RbPdTeO6 in P312 by r²SCAN → zz component of the Rb electric-field-gradient tensor in its principal axis system -7.19 ×10²¹ V/m², electric field gradient asymmetry η at the rubidium nucleus 0.00, Rb quadrupolar coupling constant C_Q (absolute value) 23.2 MHz, frequency of the uppermost Rb NQR line 11.6 MHz, zz component of the Te electric-field-gradient tensor in its principal axis system 5.46 ×10²¹ V/m², electric field gradient asymmetry η at the tellurium nucleus 0.00
NbP2Se8 in P-4n2 by r2SCAN+rVV10 → E_form -0.3 eV/atom